Formula  Case  Theory  Remark  C_Q(¹⁷O) [MHz]
amorphous InGaZnO4 with a low mass density of 5.24 g cm⁻³  O atom (bonded to 2 In, 1 Ga and 1 Zn at 1.87 to 2.39 Å), quenched, defect-free, sample ID 6  r²SCAN with semicore states  such values missed their lab check; a learned potential made the glass  -3.70
non-crystalline In–Ga–Zn oxide with [In]:[Ga]:[Zn] = 1:3:6  O atom (bonded to 2 In and 2 Zn; 3.48 Å from the defect) at an O vacancy holding two H (charge 0; as two H on metals; the missing O was bonded to 1 Ga and 3 Zn; nearest metals Zn at 2.0 Å, Zn at 2.1 Å, Ga at 2.6 Å, Zn at 2.8 Å and Zn at 3.3 Å)  HSE06 on r²SCAN geometries  such values missed their lab check; a learned potential made the glass  2.18
non-crystalline In–Ga–Zn oxide with [In]:[Ga]:[Zn] = 2:1:2  O atom (bonded to 2 In and 2 Zn; 3.28 Å from the defect) at an O vacancy holding one H (charge -1; as H on metal; the missing O was bonded to 2 In and 2 Zn; nearest metals Zn at 2.0 Å, In at 2.1 Å, In at 2.3 Å, Zn at 2.4 Å and Ga at 2.7 Å)  LAK on r²SCAN geometries  such values missed their lab check; a learned potential made the glass; it may ionize in a larger cell; metals trap two of the electrons, and in HSE06 such forms are almost never as stable as charge +1; the sign means little, as η is near 1  -1.03
amorphous indium-zinc oxide (2:1 In:Zn)  O atom (bonded to 3 In; 2.52 Å from the defect) at interstitial H (charge -1; as H on metal; nearest metals In at 1.9 Å, In at 1.9 Å, In at 3.0 Å, In at 3.1 Å and In at 3.4 Å)  LAK on r²SCAN geometries  such values missed their lab check; a learned potential made the glass; the structure isn't a minimum in HSE06; usually not the lowest form at this charge  3.36